{"compound": "β-CSi", "system": "(O_C + C_Si) complex, 3C polytype, charge +1, C3v symmetry, local vibrational mode: the 2nd highest of 2, mostly of atoms other than the defect's C and O, 2-fold degenerate, in a phonon gap", "method": "RPBE at r²SCAN's lattice", "remark": "its lab check passed, but had no case like this", "ω_harm [1/cm]": 694}